DFT results

When CdSnP2 chalcopyrite is calculated with an estimate of the branch point (r2SCAN), the charge neutrality level (CNL) measured from the top of the valence band is 0.31 eV.

We ran an estimate of the branch point (r2SCAN) on Sn5O2(PO4)2 in P-1 and found that its charge neutrality level (CNL) measured from the top of the valence band is 1.16 eV.

When InAlN2 in Pna21, #33 is calculated with an estimate of the branch point (r2SCAN), the charge neutrality level (CNL) measured from the top of the valence band is 2.09 eV.

When Ca3AsCl3 in Pm-3m, #221 is calculated with an estimate of the branch point (r2SCAN), the charge neutrality level (CNL) measured from the top of the valence band is 0.46 eV.

We ran an estimate of the branch point (r2SCAN) on Be2Si2AsP3 in C2, #5 and found that its charge neutrality level (CNL) measured from the top of the valence band is 0.36 eV.

We ran an estimate of the branch point (r2SCAN) on Zn4BeS5 in I-4m2, #119 and found that its charge neutrality level (CNL) measured from the top of the valence band is 1.53 eV.

When SrGeSe2 in Pmc21, #26 is calculated with an estimate of the branch point (r2SCAN+rVV10), the charge neutrality level (CNL) measured from the top of the valence band is 0.73 eV.

When Ba2Zn3As2O2 in I4/mmm, #139 is calculated with an estimate of the branch point (r2SCAN), the charge neutrality level (CNL) measured from the top of the valence band is 0.36 eV.

We ran an estimate of the branch point (r2SCAN) on hexagonal InGaO3 and found that its charge neutrality level (CNL) measured from the top of the valence band is 2.89 eV.

We ran an estimate of the branch point (r2SCAN+rVV10) on Ba3Sn2S7 in P21/c, #14 and found that its charge neutrality level (CNL) measured from the top of the valence band is 1.51 eV.